Simulation summary

When Co in Fm-3m (in shear on (111) along [1-10], other stresses relaxed) is calculated with DFT-PBEsol, the true shear stress (at 1.4% shear strain) is 1.26 GPa, the true shear stress (at 3.5% shear strain) is 3.03 GPa, the true shear stress (at 7% shear strain) is 5.29 GPa, the true shear stress (at 10.5% shear strain) is 6.79 GPa, the true shear stress (at 12.2% shear strain) is 7.22 GPa and the true shear stress (at 14% shear strain) is 7.36 GPa.

When RuO2 in P42/mnm (rutile-type structure, in shear on (110) along [001], other stresses relaxed) is calculated with DFT-PBEsol (remark: past the first instability in r2SCAN), the true shear stress (at 28% shear strain) is 28.9 GPa.

We ran RPBE on V2AlC in P63/mmc (MAX-phase structure, in shear on (10-10) along [-12-10], other stresses relaxed) and found that its true shear stress (at 1.4% shear strain) is 1.77 GPa, its true shear stress (at 3.5% shear strain) is 4.34 GPa, its true shear stress (at 7% shear strain) is 8.34 GPa, its true shear stress (at 10.5% shear strain) is 12.2 GPa, its true shear stress (at 14% shear strain) is 15.8 GPa and its true shear stress (at 17.5% shear strain) is 18.9 GPa.

We ran DFT (r2SCAN) on MgF2 in P42/mnm (rutile-type structure, in shear on (001) along [010], other stresses relaxed) and found that its true shear stress (at 1.4% shear strain) is 0.82 GPa, its true shear stress (at 3.5% shear strain) is 2.05 GPa, its true shear stress (at 7% shear strain) is 4.06 GPa, its true shear stress (at 10.5% shear strain) is 6.04 GPa, its true shear stress (at 14% shear strain) is 7.95 GPa and its true shear stress (at 17.5% shear strain) is 9.76 GPa.

We ran RPBE on Mo2C in Pbcn (ζ-Fe2N-type structure, axes a < c < b, in shear on (010) along [001], other stresses relaxed) and found that its true shear stress (at 1.4% shear strain) is 1.99 GPa, its true shear stress (at 3.5% shear strain) is 4.94 GPa, its true shear stress (at 7% shear strain) is 9.48 GPa, its true shear stress (at 10.5% shear strain) is 13.2 GPa, its true shear stress (at 14% shear strain) is 15.9 GPa and its true shear stress (at 17.5% shear strain) is 17.8 GPa.

When ordered Mg-for-In substitution (1 per 8 In sites) in InP in F-43m (neutral In7MgP8 cell of symmetry F-43m, in shear on (111) along [11-2], other stresses relaxed) is calculated with RPBE, the true shear stress (at 38.5% shear strain) is 3.71 GPa, the true shear stress (at 40.2% shear strain) is 3.64 GPa and the true shear stress (at 42% shear strain) is 3.51 GPa.

We ran RPBE on InAs in F-43m (in shear on (111) along [11-2], other stresses relaxed) and found that its true shear stress (at 1.4% shear strain) is 0.27 GPa, its true shear stress (at 3.5% shear strain) is 0.66 GPa, its true shear stress (at 7% shear strain) is 1.23 GPa, its true shear stress (at 10.5% shear strain) is 1.73 GPa, its true shear stress (at 14% shear strain) is 2.17 GPa and its true shear stress (at 17.5% shear strain) is 2.52 GPa.

We ran DFT (r2SCAN) on GeTe in R3m (polar rhombohedral structure, in shear on (01-1-1) along [10-11], other stresses relaxed) and found that its true shear stress (at 1.4% shear strain) is 0.33 GPa, its true shear stress (at 2.4% shear strain) is 0.60 GPa, its true shear stress (at 3% shear strain) is 0.72 GPa, its true shear stress (at 3.5% shear strain) is 0.86 GPa and its true shear stress (at 3.9% shear strain) is 0.95 GPa.

When ordered B-for-Al substitution (1 per 4 Al sites) in AlN in P63mc (wurtzite structure, neutral Al3BN4 cell of symmetry Cm, B fills whole (0001) planes, in shear on (10-10) along [-12-10], other stresses relaxed) is calculated with DFT-PBEsol (remark: the cell distorts with no load, and only one orientation of that was followed; B has broken a bond, so the cell is no longer wurtzite), the true shear stress (at 1.4% shear strain) is 1.17 GPa, the true shear stress (at 3.5% shear strain) is 2.87 GPa, the true shear stress (at 7% shear strain) is 5.49 GPa, the true shear stress (at 10.5% shear strain) is 7.67 GPa, the true shear stress (at 14% shear strain) is 9.23 GPa and the true shear stress (at 17.5% shear strain) is 10.1 GPa.

We ran DFT-PBEsol on ordered Si-for-Ge substitution (1 per 16 Ge sites) in Ge in Fd-3m (neutral Ge15Si cell of symmetry F-43m, in shear on (111) along [11-2], other stresses relaxed) and found that its true shear stress (at 1.4% shear strain) is 0.58 GPa, its true shear stress (at 3.5% shear strain) is 1.39 GPa, its true shear stress (at 7% shear strain) is 2.57 GPa, its true shear stress (at 10.5% shear strain) is 3.47 GPa, its true shear stress (at 14% shear strain) is 4.13 GPa and its true shear stress (at 17.5% shear strain) is 4.62 GPa.

When PtCoO2 in R-3m (delafossite structure, in shear on (0001) along [0-110], other stresses relaxed) is calculated with RPBE, the true shear stress (at 35.9% shear strain) is 27.3 GPa, the true shear stress (at 36.8% shear strain) is 25.9 GPa and the true shear stress (at 38.5% shear strain) is 0.02 GPa.

When ZrC in Fm-3m (in shear on (110) along [1-10], other stresses relaxed) is calculated with DFT-PBEsol, the true shear stress (at 1.4% shear strain) is 2.70 GPa, the true shear stress (at 3.5% shear strain) is 6.72 GPa, the true shear stress (at 7% shear strain) is 13.2 GPa and the true shear stress (at 10.5% shear strain) is 19.0 GPa.

We ran DFT (r2SCAN) on Re in P63/mmc (in shear on (0001) along [2-1-10], other stresses relaxed) (remark: in r2SCAN the structure is unstable, or nearly so, even before it's strained) and found that its true shear stress (at 14% shear strain) is 16.8 GPa and its true shear stress (at 17.5% shear strain) is 15.4 GPa.

We ran RPBE on TiSi2 in P6222 (C40 structure, in shear on (0001) along [-12-10], other stresses relaxed) (remark: past the first instability in r2SCAN) and found that its true shear stress (at 26.7% shear strain) is 15.1 GPa, its true shear stress (at 28% shear strain) is 15.0 GPa, its true shear stress (at 28.9% shear strain) is 14.7 GPa, its true shear stress (at 29.8% shear strain) is 14.3 GPa and its true shear stress (at 31.5% shear strain) is 13.7 GPa.

We ran DFT-PBEsol on KTaO3 in Pm-3m (cubic perovskite structure, in shear on (110) along [1-10], other stresses relaxed) (remark: past the first instability in r2SCAN) and found that its true shear stress (at 1.4% shear strain) is 2.64 GPa, its true shear stress (at 3.5% shear strain) is 6.54 GPa, its true shear stress (at 7% shear strain) is 12.7 GPa, its true shear stress (at 10.5% shear strain) is 18.3 GPa, its true shear stress (at 14% shear strain) is 22.8 GPa and its true shear stress (at 17.5% shear strain) is 26.4 GPa.

We ran RPBE on W in Pm-3n (A15 structure, in shear on (001) along [110], other stresses relaxed) and found that its true shear stress (at 1.4% shear strain) is 1.37 GPa, its true shear stress (at 3.5% shear strain) is 3.43 GPa, its true shear stress (at 7% shear strain) is 6.80 GPa, its true shear stress (at 10.5% shear strain) is 10.0 GPa, its true shear stress (at 14% shear strain) is 13.1 GPa and its true shear stress (at 17.5% shear strain) is 15.8 GPa.

We ran RPBE on ZnS in F-43m (in shear on (111) along [11-2], other stresses relaxed) and found that its true shear stress (at 42% shear strain) is 5.22 GPa, its true shear stress (at 45.5% shear strain) is 5.42 GPa, its true shear stress (at 49% shear strain) is 5.60 GPa, its true shear stress (at 51.2% shear strain) is 5.67 GPa, its true shear stress (at 52.5% shear strain) is 5.70 GPa and its true shear stress (at 53.4% shear strain) is 5.61 GPa.

When IrSi in Pnma (MnP-type structure, axes b < a < c, in shear on (100) along [010], other stresses relaxed) is calculated with RPBE, the true shear stress (at 1.4% shear strain) is 1.27 GPa, the true shear stress (at 3.5% shear strain) is 3.09 GPa, the true shear stress (at 7% shear strain) is 5.55 GPa, the true shear stress (at 10.5% shear strain) is 7.01 GPa, the true shear stress (at 14% shear strain) is 7.71 GPa and the true shear stress (at 17.5% shear strain) is 8.07 GPa.

When ScN in Fm-3m (in shear on (111) along [11-2], other stresses relaxed) is calculated with DFT-PBEsol (remark: past the first instability in r2SCAN), the true shear stress (at 31.5% shear strain) is 40.3 GPa, the true shear stress (at 35% shear strain) is 42.0 GPa, the true shear stress (at 38.5% shear strain) is 42.7 GPa, the true shear stress (at 42% shear strain) is 43.3 GPa, the true shear stress (at 45.5% shear strain) is 43.2 GPa and the true shear stress (at 49% shear strain) is 42.6 GPa.

We ran r2SCAN+rVV10 on MoS2 in P63/mmc (2H polytype, in shear on (0001) along [2-1-10], other stresses relaxed) and found that its true shear stress (at 8.8% shear strain) is 0.61 GPa and its true shear stress (at 10.5% shear strain) is 0.51 GPa.

We ran RPBE on CoAl in Pm-3m (in shear on (123) along [-1-11], other stresses relaxed) and found that its true shear stress (at 1.4% shear strain) is 1.13 GPa, its true shear stress (at 3.5% shear strain) is 2.62 GPa, its true shear stress (at 7% shear strain) is 4.77 GPa, its true shear stress (at 10.5% shear strain) is 6.61 GPa, its true shear stress (at 14% shear strain) is 8.17 GPa and its true shear stress (at 17.5% shear strain) is 9.25 GPa.

We ran DFT (r2SCAN) on ZnSe in F-43m (in shear on (111) along [11-2], other stresses relaxed) and found that its true shear stress (at 21% shear strain) is 3.19 GPa, its true shear stress (at 24.5% shear strain) is 3.48 GPa, its true shear stress (at 28% shear strain) is 3.72 GPa, its true shear stress (at 31.5% shear strain) is 3.94 GPa, its true shear stress (at 35% shear strain) is 4.15 GPa and its true shear stress (at 38.5% shear strain) is 4.36 GPa.

We ran DFT (r2SCAN) on CuAl2 in I4/mcm (C16 structure, in shear on (110) along [001], other stresses relaxed) (remark: the structure may change to another form before the highest stress; past the first instability in r2SCAN) and found that its true shear stress (at 25.4% shear strain) is 7.79 GPa, its true shear stress (at 26.2% shear strain) is 7.87 GPa, its true shear stress (at 28% shear strain) is 8.23 GPa, its true shear stress (at 31.5% shear strain) is 8.85 GPa, its true shear stress (at 35% shear strain) is 9.05 GPa and its true shear stress (at 36.8% shear strain) is 8.98 GPa.

We ran DFT-PBEsol on Mo5Si3 in I4/mcm (W5Si3-type structure, in shear on (110) along [001], other stresses relaxed) and found that its true shear stress (at 21% shear strain) is 16.7 GPa, its true shear stress (at 24.5% shear strain) is 17.0 GPa and its true shear stress (at 28% shear strain) is 16.7 GPa.

We ran DFT (r2SCAN) on CuPd in Pm-3m (in shear on (110) along [1-11], other stresses relaxed) (remark: so low a stress is rough, and there may be a later peak; past the first instability in r2SCAN) and found that its true shear stress (at 12.2% shear strain) is 1.34 GPa and its true shear stress (at 14% shear strain) is 0.91 GPa.

We ran r2SCAN+rVV10 on WS2 in P63/mmc (2H polytype, in shear on (0001) along [1-100], other stresses relaxed) and found that its true shear stress (at 1.4% shear strain) is 0.22 GPa, its true shear stress (at 2.4% shear strain) is 0.38 GPa, its true shear stress (at 3% shear strain) is 0.44 GPa, its true shear stress (at 3.5% shear strain) is 0.51 GPa, its true shear stress (at 4.4% shear strain) is 0.56 GPa and its true shear stress (at 5.2% shear strain) is 0.60 GPa.

We ran DFT-PBEsol on BAs in F-43m (under a constant hydrostatic pressure of 4 GPa, in shear on (111) along [11-2], other stresses relaxed, stress and strain counted from the hydrostatic state) and found that its true shear stress (at 1.4% shear strain) is 1.63 GPa, its true shear stress (at 3.5% shear strain) is 3.97 GPa, its true shear stress (at 7% shear strain) is 7.53 GPa, its true shear stress (at 10.5% shear strain) is 10.5 GPa, its true shear stress (at 14% shear strain) is 12.7 GPa and its true shear stress (at 17.5% shear strain) is 14.4 GPa.

When SiC in P63mc (6H polytype, in shear on (0001) along [2-1-10], other stresses relaxed) is calculated with DFT (r2SCAN), the true shear stress (at 1.4% shear strain) is 2.46 GPa, the true shear stress (at 3.5% shear strain) is 6.11 GPa, the true shear stress (at 7% shear strain) is 12.0 GPa, the true shear stress (at 10.5% shear strain) is 17.5 GPa, the true shear stress (at 14% shear strain) is 22.4 GPa and the true shear stress (at 17.5% shear strain) is 26.6 GPa.

When Pt in Fm-3m (in shear on (110) along [1-10], other stresses relaxed) is calculated with DFT (r2SCAN) (remark: a lower, probably false magnetic state was set aside; sensitive to the electronic smearing), the true shear stress (at 1.4% shear strain) is 0.59 GPa and the true shear stress (at 3.5% shear strain) is 1.43 GPa.

We ran DFT (r2SCAN) on Ni2Si in Pnma (Co2Si-type structure, axes b < a < c, in shear on (010) along [100], other stresses relaxed) and found that its true shear stress (at 13.1% shear strain) is 6.95 GPa, its true shear stress (at 14% shear strain) is 6.79 GPa, its true shear stress (at 15.8% shear strain) is 6.73 GPa and its true shear stress (at 17.5% shear strain) is 6.34 GPa.

When RuSi in Pm-3m (in shear on (110) along [1-10], other stresses relaxed) is calculated with DFT (r2SCAN) (remark: past the first instability in r2SCAN), the true shear stress (at 14% shear strain) is 21.5 GPa, the true shear stress (at 15.9% shear strain) is 21.9 GPa, the true shear stress (at 17.5% shear strain) is 21.6 GPa, the true shear stress (at 19.2% shear strain) is 21.0 GPa and the true shear stress (at 21% shear strain) is 20.2 GPa.